Q: What does DFT-r2SCAN give for Ga₃Al₅ (Fmmm, No. 69)?
A: The plasma frequency is 11.82 eV, the rms Fermi velocity is 15.4 ×10⁵ m/s, the resistivity times mean free path is 5.63 ×10⁻¹⁶ Ω m², the lowest plasma frequency is 11.65 eV, the highest plasma frequency is 11.93 eV and the resistivity times mean free path along best axis is 5.55 ×10⁻¹⁶ Ω m².

Q: What does DFT-r2SCAN give for Dy2O2(CN2) (P-3m1)?
A: The field gradient Vzz (C) is -4.22 ×10²¹ V/m², the field gradient's asymmetry (C) is 0.00, the field gradient Vzz (O) is -0.67 ×10²¹ V/m², the field gradient's asymmetry (O) is 0.00, the quadrupole coupling size (O) is 0.418 MHz and the highest NQR line (O) is 0.125 MHz.